ordered GeS0.2Se0.4Te0.4 in Cm, No. 8 by PET-OMat-S (machine-learned potential) -> energy of formation -0.17 eV/atom